Calculated properties

[r2SCAN+rVV10 on rev-vdW-DF2 geometries] bare CoSi2(111), ending in a Si-Co-Si trilayer, ordered monolayer of the phosphonic acid C6H7O3P (R-PO(OH)2 → RPO3H* + ½ H2, R = phenyl), 3.28 molecules per nm², 2 per cell (remark: not checked against measurements): φ (uncoated substrate) = 5.34 eV
[rev-vdW-DF2] clean Al(111) single-crystal surface, ordered monolayer of the amine C10H6F17N (R-NH2 → RNH2*, R = 1H,1H,2H,2H-perfluorodecyl), 2.42 molecules per nm², 1 per cell (remark: not checked against measurements): φ (uncoated substrate) = 4.27 eV
[optB88-vdW on rev-vdW-DF2 geometries] clean Ir(111) single-crystal surface, ordered monolayer of the sulfonic acid C6H6O3S (R-SO3H → RSO3* + ½ H2, R = phenyl), 5.24 molecules per nm², 2 per cell (remark: not checked against measurements; noisy by about 0.05 eV): φ (uncoated substrate) = 5.77 eV
[r2SCAN+rVV10 on rev-vdW-DF2 geometries] clean Pt(111) single-crystal surface, ordered monolayer of the alkyne C8H6 (R-C≡CH → RCC* + ½ H2, R = phenyl), 5 molecules per nm², 2 per cell (remark: not checked against measurements): φ (uncoated substrate) = 5.83 eV
[optB88-vdW on rev-vdW-DF2 geometries] bare RuAl(110), ordered monolayer of the alkyne C14H26 (R-C≡CH → RCC* + ½ H2, R = dodecyl), 5.32 molecules per nm², 2 per cell (remark: not checked against measurements; r2SCAN+rVV10's magnetism here may be an artefact; noisy by about 0.05 eV): φ (uncoated substrate) = 4.91 eV
[optB88-vdW on rev-vdW-DF2 geometries] clean Rh(111) single-crystal surface, ordered monolayer of the thiol C10H5F17S (R-SH → RS* + ½ H2, R = 1H,1H,2H,2H-perfluorodecyl), 2.68 molecules per nm², 1 per cell (remark: not checked against measurements; noisy by about 0.05 eV): φ (uncoated substrate) = 5.46 eV
[BEEF-vdW on rev-vdW-DF2 geometries] clean W(110) single-crystal surface, ordered monolayer of the thiol C6HF5S (R-SH → RS* + ½ H2, R = pentafluorophenyl), 3.54 molecules per nm², 2 per cell (remark: not checked against measurements): φ (uncoated substrate) = 5.05 eV
[optB88-vdW on rev-vdW-DF2 geometries] bare RuO2(110), ordered monolayer of the alcohol C8H18O (R-OH → RO* + H*, R = octyl, H* on a surface anion), 5.1 molecules per nm², 2 per cell (remark: not checked against measurements; r2SCAN+rVV10's magnetism here may be an artefact; noisy by about 0.05 eV): φ (uncoated substrate) = 5.75 eV
[optB88-vdW on rev-vdW-DF2 geometries] clean Pd(111) single-crystal surface, ordered monolayer of the phosphonic acid C6H7O3P (R-PO(OH)2 → RPO3H* + ½ H2, R = phenyl), 5.09 molecules per nm², 2 per cell (remark: not checked against measurements; r2SCAN+rVV10's magnetism here may be an artefact; noisy by about 0.05 eV): φ (uncoated substrate) = 5.59 eV
[optB88-vdW on rev-vdW-DF2 geometries] clean Ta(110) single-crystal surface, ordered monolayer of the alkyne C8H6 (R-C≡CH → RCC* + ½ H2, R = phenyl), 4.35 molecules per nm², 2 per cell (remark: not checked against measurements; noisy by about 0.05 eV): φ (uncoated substrate) = 4.99 eV